Q: What does PET-OMat-S (machine-learned potential) give for the (100) surface of MoFeRhNi (I-4m2) (3.6 Å film)?
A: The surface energy γ is 2.52 J/m^2.

Q: What does r²SCAN+SOC give for Heusler HfPd$_2$Sn (110) (11.5 Å film) (remark: doubtful: it includes the strain energy of another functional's geometry)?
A: The surface energy γ is 1.38 J/m^2.

Q: What does HISS give for monoclinic TaMo (100) (C2/m) (4.0 Å film) (remark: doubtful: it includes the strain energy of another functional's geometry)?
A: The surface energy γ is 3.37 J/m^2.

Q: What does MACE-MPA-0 (machine-learned potential) give for tetragonal RuCoNiAl (100) (I-4m2) (5.4 Å film)?
A: The surface energy γ is 2.30 J/m^2.

Task: estimate the r²SCAN+SOC result for cubic Cs$_2$KRhF$_6$ (110) (Fm-3m) (12.7 Å film) (remark: doubtful: it includes the strain energy of another functional's geometry).
Answer: surface energy γ 0.40 J/m^2

Q: What does r²SCAN+D3(BJ) give for cubic PtPS (001) (P2$_1$3) (8.7 Å film)?
A: The surface energy γ is 0.67 J/m^2.

Task: estimate the TPSS result for monoclinic B$_4$PAs$_2$Sb (010) (Cm) (8.5 Å film) (remark: doubtful: it includes the strain energy of another functional's geometry).
Answer: surface energy γ 1.29 J/m^2

Task: estimate the HSE06 hybrid DFT result for the (101) surface of ε-Ti2N (P42/mnm) (10.2 Å film) (remark: doubtful: it includes the strain energy of another functional's geometry).
Answer: surface energy γ 2.81 J/m^2

Task: estimate the BEEF-vdW result for rhombohedral CaLa$_2$Ir (11-20) (R-3m) (6.2 Å film) (remark: doubtful: it includes the strain energy of another functional's geometry).
Answer: surface energy γ 0.79 J/m^2

Q: What does r2SCAN meta-GGA give for trigonal RhCo (11-20) (P-3m1) (7.8 Å film)?
A: The surface energy γ is 2.37 J/m^2.

Q: What does mBEEF give for the (001) surface of Sr8N4O (F-43m) (10.8 Å film) (remark: doubtful: it includes the strain energy of another functional's geometry)?
A: The surface energy γ is 0.44 J/m^2.

Task: estimate the DFT (PBEsol) result for the (100) surface of ZrTiSi (P4/nmm) (3.8 Å film).
Answer: surface energy γ 2.31 J/m^2

Q: What does PET-OMat-S (machine-learned potential) give for monoclinic Ti$_2$CoIn (100) (C2/m) (12.3 Å film)?
A: The surface energy γ is 1.49 J/m^2.

Task: estimate the r²SCAN+SOC result for the (001) surface of TiMoSi4 (C2/m) (21.2 Å film) (remark: doubtful: it includes the strain energy of another functional's geometry).
Answer: surface energy γ 1.32 J/m^2

Q: What does PET-OMat-S (machine-learned potential) give for orthorhombic MnAlSi (010) (Pnma) (4.5 Å film)?
A: The surface energy γ is 2.17 J/m^2.

Q: What does r2SCAN meta-GGA give for orthorhombic TiW$_3$ (010) (Immm) (8.9 Å film)?
A: The surface energy γ is 3.10 J/m^2.